Simulation summary

formula; symmetry; case; functional; Burgers vector magnitude of the slip [angstrom]
hexagonal scandium (Sc); No. 194; shear displacement of 1/3[-12-10] across the (10-11) slip plane; DFT (r2SCAN); 3.329
hexagonal titanium diboride (TiB2); No. 191; glide by [0001] on the (11-20) slip plane, cut between adjacent atomic planes with a spacing of 1.51 Å; DFT (r2SCAN); 3.222
hexagonal zinc(II) oxide (ZnO); No. 186; shear displacement of 1/3[-12-10] across the (10-10) slip plane, slip between atomic layers 1.83 Å apart, 3% compression along the plane normal, energies as enthalpies at fixed normal stress; DFT (r2SCAN); 3.236
cubic Au1 Cu3; No. 221; shear displacement of 1/2[1-10] across the (111) slip plane, interplanar spacing at the slip plane 2.12 Å, 2% biaxial tensile strain in the slip plane; DFT (r2SCAN); 2.693
hexagonal beryllia (BeO); No. 186; shear displacement of 1/3[-12-10] across the (10-10) slip plane, slip between atomic layers 1.51 Å apart, 3% compression along the plane normal, energies as enthalpies at fixed normal stress; DFT (r2SCAN); 2.691
cubic gallium(III) phosphide (GaP); No. 216; shear displacement of 1/2[1-10] across the (111) slip plane, shuffle set, 3% tensile strain normal to the slip plane, including work against the constant normal stress; DFT (r2SCAN); 3.855
hexagonal carborundum (SiC); No. 186; shear displacement of 1/3[1-100] across the (0001) slip plane, 6H stacking, glide set, equibiaxially stretched by 2% in the plane; DFT (r2SCAN); 1.813
cubic aluminium antimonide (AlSb); No. 216; shear displacement of 1/6[11-2] across the (111) slip plane, glide set, εzz = −3% with z normal to the slip plane, energies as enthalpies at the resulting constant σzz; DFT (r2SCAN); 2.522
cubic germanium (Ge); No. 227; shear displacement of 1/2[110] across the (001) slip plane, cut between adjacent atomic planes with a spacing of 1.42 Å; DFT (r2SCAN); 4.014
cubic aluminium nitride (AlN); No. 216; shear displacement of 1/2[1-10] across the (110) slip plane; DFT (r2SCAN); 3.090
orthorhombic iridium monosilicide (IrSi); No. 62; glide by [010] on the (101) slip plane, slip between adjacent atomic layers 1.69 Å apart, cell setting with b < a < c; DFT (r2SCAN); 3.259
cubic indium(III) arsenide (InAs); No. 216; shear displacement of 1/2[110] across the (001) slip plane, cut between adjacent atomic planes with a spacing of 1.53 Å; DFT (r2SCAN); 4.320
cubic platinum (Pt); No. 225; shear displacement of 1/6[11-2] across the (111) slip plane, in-plane biaxial strain of +2% (positive = tensile); DFT (r2SCAN); 1.641
cubic indium(III) antimonide (InSb); No. 216; shear displacement of 1/2[1-10] across the (110) slip plane; DFT (r2SCAN); 4.635
hexagonal hafnium metal (Hf); No. 194; shear displacement of 1/3[1-100] across the (0001) slip plane; DFT (r2SCAN); 1.847
tetragonal tungsten silicide (WSi2); No. 139; glide by [100] on the (011) slip plane, cut at d = 1.00 Å, normal strain ε⊥ = +3% (tension positive), with the work term of the constant normal stress included; DFT (r2SCAN); 3.211
cubic elemental silicon (Si); No. 227; shear displacement of 1/6[11-2] across the (111) slip plane, glide-set plane, 2% in-plane biaxial compression; DFT (r2SCAN); 2.178
cubic indium(III) phosphide (InP); No. 216; shear displacement of 1/6[11-2] across the (111) slip plane, glide set, hole-doped to 10×10²⁰ h⁺/cm³; DFT (r2SCAN); 2.412
cubic zinc(II) sulfide (ZnS); No. 216; shear displacement of 1/2[1-10] across the (111) slip plane, shuffle-type slip, 2×10²⁰ e⁻/cm³ of free carriers; DFT (r2SCAN); 3.812
hexagonal titanium disilicide (TiSi2); No. 180; glide by [0001] on the (01-10) slip plane, cut between adjacent atomic planes with a spacing of 0.66 Å; DFT (r2SCAN); 6.559
cubic zinc telluride (ZnTe); No. 216; shear displacement of 1/2[1-10] across the (111) slip plane, shuffle set, 3% tensile strain normal to the slip plane, including work against the constant normal stress; DFT (r2SCAN); 4.324
hexagonal boron nitride (BN); No. 186; shear displacement of 1/3[1-100] across the (0001) slip plane, glide-set plane; DFT (r2SCAN); 1.469
ScN; Fm-3m; slip by 1/2[1-10] on (111); DFT (r2SCAN); 3.180
cubic niobium metal (Nb); No. 229; shear displacement of 1/2[11-1] across the (112) slip plane; DFT (r2SCAN); 2.861
cubic gallium(III) arsenide (GaAs); No. 216; shear displacement of 1/6[11-2] across the (111) slip plane, glide set, εzz = −3% with z normal to the slip plane, energies as enthalpies at the resulting constant σzz; DFT (r2SCAN); 2.314
cubic hafnium mononitride (HfN); No. 225; shear displacement of 1/2[1-10] across the (111) slip plane; DFT (r2SCAN); 3.200
tetragonal titanium monoaluminide (TiAl); No. 123; shear displacement of 1/2[1-10] across the (111) slip plane, 3% out-of-plane tensile strain, with work against the resulting constant stress counted in the energy; DFT (r2SCAN); 2.812
ZnSe; F-43m; slip by 1/6[11-2] on (111), in the glide set, under 3% compressive strain along the plane's normal, counting the work against that constant stress; DFT (r2SCAN); 2.313
hexagonal zirconium (Zr); No. 194; shear displacement of 1/3[-12-10] across the (10-10) slip plane, εzz = −3% (z ∥ plane normal), enthalpy at the corresponding fixed σzz; DFT (r2SCAN); 3.245
cubic nickel monoaluminide (NiAl); No. 221; glide by [001] on the (110) slip plane; DFT (r2SCAN); 2.864
cubic palladium (Pd); No. 225; shear displacement of 1/2[110] across the (001) slip plane; DFT (r2SCAN); 2.765
tetragonal tantalum trialuminide (TaAl3); No. 139; glide by [100] on the (010) slip plane, cut between adjacent atomic planes with a spacing of 1.92 Å; DFT (r2SCAN); 3.835